SCAN predicts that neutral hydrogen in an interstitial position in hexagonal NbB2 (24-atom supercell, Nb-rich conditions) (remark: doubtful: it includes the strain energy of another functional's geometry) has a defect formation energy of 2.27 eV. DFT (PBEsol) gives the (11-20) surface of NaLiBe2P2 (P-3m1) (7.3 Å film) a computed band gap of 1.43 eV. hybrid DFT (HSE06) predicts that the (010) surface plane of NiV2S4 (C2/m) (7.9 Å thick layer) has a density of states within about 0.2 eV of the Fermi level of 0.290 states/eV per atom. DFT (r2SCAN) predicts that Au3InBiSb (Amm2) has a density of states within about 0.4 eV of the Fermi level of 0.349 states/eV per atom and an energy of mixing from Au3InBi2 and Au3InSb2 in the Cmcm structure of 0.945 meV/atom. DFT (PBEsol) gives a neutral sulfur antisite on the lead site (site 1 of 6) in Pb6SnS3Se4 (P1) (supercell of 28 atoms) a mean outward shift of the defect site's first shell of neighbours of 0.174 Å and a largest shift of a host atom of 0.639 Å. r²SCAN-L gives a neutral titanium antisite on the nickel site in TiNiGe (P4/nmm) (supercell size: 24 atoms, reference: pure elements) (remark: doubtful: it includes the strain energy of another functional's geometry) a defect formation energy of 0.83 eV. DFT (PBEsol) predicts that a sheet of Hf2Pt3S7Se3 has a lattice constant a of 3.597 Å, a lattice constant b of 15.20 Å and a height between the outermost atoms of 3.299 Å. DFT (PBEsol) gives Nb6AlSn (Pm-3) an energy of formation of -0.20 eV/atom. hybrid DFT (HSE06) gives Ta2WMoSe8 (P1) (remark: doubtful: the cells may differ in a second way, such as a distortion that only some of them made, so their differences needn't come from the stated change) a density of states within about 0.4 eV of the Fermi level of 0.338 states/eV per atom. hybrid DFT (HSE06) predicts that Rb2MgClBr3 (Immm) has a computed band gap of 5.20 eV. HSEsol predicts that the (100) surface plane of Pt4Ni5 (I4/mmm) (3.9 Å thick layer) has a computed band gap of 0.00 eV. TASK gives vanadium incorporated on the tantalum sublattice in Ba2LaTaO6 (C2/m) (sublattice concentration 1/4) a computed widest gap near the Fermi level of 2.754 eV and a computed gap between filled and empty levels of 2.754 eV. AM05 predicts that Lu4Te2SeS (P2/m) (remark: doubtful: it includes the strain energy of another functional's geometry) has an energy of formation of -1.45 eV/atom. PBEsol0 gives cadmium incorporated on the titanium sublattice in ilmenite-type MgTiO3 (x_Cd = 12.5%) a computed widest gap near the Fermi level of 3.431 eV, a computed gap between filled and empty levels of 2.463 eV, a net spin moment of the cell of 2 μB and a largest spin moment on one atom of 0.432 μB. As measured, undoped MgTiO3 (R-3) has a band gap of 3.7 eV (298 K). r²SCAN-L predicts that BaTeSe2 (P4mm) has a density of states within about 0.4 eV of the Fermi level of 0.231 states/eV per atom. DFT (r2SCAN) predicts that a neutral Pd-on-Zr antisite in ZrPdAs (P31m) (27-atom cell) has a density of states within about 0.4 eV of the Fermi level of 0.458 states/eV per atom. SevenNet-0 (machine-learned potential) predicts that La2Ni3PtSi3Ge (P-4m2) has an energy of mixing from La2Ni3PtGe4 and La2Ni3PtSi4 in the P-4m2 structure of 1.621 meV/atom. SevenNet-0 (machine-learned potential) gives a neutral vacant oxygen site (site 5 of 5) in Sc2HfSiO7 (Cm) (supercell size: 44 atoms, reference: pure elements) a defect formation energy of 6.99 eV. DFT (PBEsol) predicts that Ga7BAs4Sb4 (Amm2) has an energy of formation of -0.11 eV/atom. r²SCAN+rVV10 gives a neutral K vacancy (site 2 of 2) in K3Ta2PbO9 (P-3m1) (30-atom cell) a density of states within about 0.4 eV of the Fermi level of 0.540 states/eV per atom. r²SCAN+SOC gives the (100) surface plane of Hf5CN4 (C2/m) (9.2 Å thick layer) a computed band gap of 0.00 eV. rev-vdW-DF2 gives aluminum incorporated on the zinc sublattice in PbSn2ZnS4 (P1) (sublattice concentration 1/4) (remark: doubtful: it includes the strain energy of another functional's geometry) a substitution energy of -0.38 eV. DFT (r2SCAN) predicts that the (10-10) surface plane of Pt3SeTe5 (P31m) (12.1 Å thick layer) has a mean distance to the nearest neighbour of 2.572 Å, a distance between the film's outermost nuclei of 10.17 Å and a shortest distance between two atoms of 2.465 Å. DFT (r2SCAN) predicts that NbSiBi (P4/nmm) has a density of states within about 0.4 eV of the Fermi level of 0.287 states/eV per atom. DFT (r2SCAN) predicts that a (100) film of Zr3Ta2C5 (about 14 Å thick ({211} on the underlying cubic axes), with Al for the outermost Ta) has a work function of 5.14 eV. vdW-DF3-opt2 predicts that the (010) surface plane of Rh2O3 (Pbcn) (10.3 Å thick layer) (remark: doubtful: it includes the strain energy of another functional's geometry) has a surface energy of 1.99 J/m2. DFT (PBEsol) gives a (101) thin film of PtTe (approx. thickness 14 Å, O instead of the outermost Te) a work function of 5.39 eV. r²SCAN+D3(BJ) gives a 2D form of MgI2 (P3m1) (2 monolayers) a mean electron mass of 0.40 m_e. N12-SX predicts that Se substituting for S (next to 2 Hf and 1 Zr) in a sheet of Hf3ZrS8 (1 in 24) has an electron affinity of 4.85 eV. DFT (r2SCAN) predicts that a neutral vacant gallium site (site 1 of 2) in In3Ga2Al2P7 (R3m) (supercell size: 42 atoms, reference: pure elements) (remark: doubtful) has a defect formation energy of 3.77 eV. hybrid DFT (HSE06) predicts that Au7Cu2 (P-62m) has a density of states within about 0.2 eV of the Fermi level of 0.256 states/eV per atom. hybrid DFT (HSE06) gives the (110) surface of Mg4Pt2Ga3 (C2/m) (8.1 Å film) a density of states within about 0.2 eV of the Fermi level of 0.379 states/eV per atom.